Computed values

crystal; symmetry; system; method; remark; result; observed
PtTe2; P-3m1; -2.4% biaxial strain in the (0001) plane; PBEsol+SOC; "doubtful: it relaxed to a cell whose proportions differ from the given one's by over 8%; without LO-TO splitting"; highest zone-center phonon 177 cm⁻¹; -
AlGa2Ir3; P4/mmm; -; r²SCAN; -; formation energy -0.63 eV per atom; -
Al2InN6Sc3; P-3m1; -; r²SCAN; -; calculated band gap 1.55 eV; -
CoGe2NiSi2; R-3m; -; LDA; doubtful: it includes the strain energy of another functional's geometry; formation energy -0.35 eV per atom; -
LaLuN2; R-3m; -; r²SCAN; -; electron effective mass 0.19 electron masses; -
TaMo2; P4/mmm; -; r²SCAN; -; phonon-limited resistivity at 300 K 4.7 μΩ cm; -
AuBa3SrZn; Pmm2; -; r²SCAN; -; mean distance from Ba to its 4 nearest neighbours 3.451 Å; -
Ba3MoO6; C2/m; (010) plane strained biaxially by +2%, remaining dimensions unchanged; r2SCAN+D3(BJ); -; "energy relative to the unstrained cell 9.344 meV/atom; mean in-plane stress, positive in tension 4.223 GPa"; -
Hg2MgSe5Zn2; I-4m2; -; r²SCAN; -; hole mass (harmonic mean over directions) 0.229 m_e; -
AlCo2Ti; P4/mmm; -; MS2; -; magnetic moment 0.26 μB per atom; AlCo2Ti (L2_1, Fm-3m): saturation moment per atom = 0.177 μB
GdYO2F2; C2/m; -; HSE; doubtful; electron effective mass 1.25 electron masses; -
thortveitite-type cobalt pyroarsenate; -; at a pressure of 5 GPa; HSE; -; lowest optical phonon at the zone centre (negative if imaginary) -354.1 cm⁻¹; -
Nb2V; I4/mmm; -; HSE; -; lowest optical phonon at the zone centre (negative if imaginary) 154.4 cm⁻¹; -
ZrV5Sn2; P-4m2; -; GGA-PBEsol; -; lowest optical phonon at the zone centre (negative if imaginary) 87.75 cm⁻¹; -
AgLuOS; Cmme; -; GGA-PBEsol; -; "shear modulus (Hill average) 32.76 GPa; Young's modulus (Hill average) 87.97 GPa; Poisson's ratio (Hill average) 0.343; longitudinal speed of sound in a polycrystal 4.064 km/s; transverse speed of sound in a polycrystal 1.988 km/s"; -
TaCo2Ga; Fm-3m; -3.6% biaxial strain in the (001) plane; PBEsol+DMFT; -; "largest lasting moment of a d shell in the paramagnet 0.430 μB; largest instantaneous moment of a d shell 1.443 μB; mass enhancement of the quasiparticles 1.729"; -
Br2F4Rb2Te; I4/mmm; -; HSE; -; calculated band gap 3.09 eV; -
AuCuGa2O4; P-6m2; -; HSE; -; calculated band gap 1.45 eV; -
Al3Rh; Pm-3m; -; SCAN; -; "density of states within about 0.2 eV of the Fermi level 0.278 states/eV per atom; mean Fermi velocity 7.105 10⁵ m/s"; -
Ti2Zr2GeSi; P4mm; -; GGA-PBEsol; -; "lowest optical phonon at the zone centre (negative if imaginary) 115.9 cm⁻¹; resistivity from phonons at 300 K (in the basal plane) 39.04 μΩ cm; resistivity from phonons at 300 K (along c) 43.17 μΩ cm; electron-phonon coupling constant λ 0.474; electrons' mean free path at 300 K 4.258 nm"; -
Al2GaInP4; Cm; -; WC; -; volume 21.8 Å³ per atom; -
CaNi2Ti; P4/mmm; -; MS-PBEl; doubtful: it includes the strain energy of another functional's geometry; formation energy -0.18 eV per atom; -
C3Mo2Ti2; C2/m; at the lattice parameters of Ti2Cr2C3; r²SCAN; -; lowest optical phonon at the zone centre (negative if imaginary) 172.9 cm⁻¹; -
PtS2Se2Sn; C2/m; ε_[001] = +0.8%, uniaxial; rVV10; -; lowest optical phonon at the zone centre (negative if imaginary) 78.38 cm⁻¹; -
Al5AsN2P2; I-4m2; at a pressure of 3 GPa; HSE; -; calculated band gap 1.81 eV; -
CsKNa2Te2; P4mm; +1.2% isotropic strain within the (110) plane; DD-RSH-CAM; -; calculated band gap 3.43 eV; -
PbTe2Zn; P3m1; -; r2SCAN+rVV10; -; formation energy -0.31 eV per atom; -
ordered Ge0.25Si0.75; P-4m2; ε_[100] = +0.8%, uniaxial; GFN1-xTB (tight binding); -; "energy relative to the unstrained cell 0.507 meV/atom; uniaxial stress, positive in tension 0.903 GPa"; -
Zn3TiRh4; P4/mmm; on the lattice of Al3TiRh4; vdW-DF; -; density of states within about 0.2 eV of the Fermi level 0.368 states/eV per atom; -
BaFGaGe; P4/nmm; -; SevenNet-0 (machine-learned potential); -; "elastic constant C44 14.87 GPa; Poisson's ratio (Hill average) 0.355; longitudinal speed of sound in a polycrystal 3.326 km/s; transverse speed of sound in a polycrystal 1.577 km/s; elastic Debye temperature 185.9 K"; -
AsBa5P7; Cm; at the lattice parameters of Ca5AsP7; GW (G₀W₀@r2SCAN); -; calculated smallest direct gap 0.827 eV; -
Cd5SeTe4; R3m; -; r²SCAN; -; lowest optical phonon at the zone centre (negative if imaginary) 21.27 cm⁻¹; -